Simulation summary

[r2SCAN] Al₆O₁₁Sr₂ (Pnnm): E_f = -3.33 eV/atom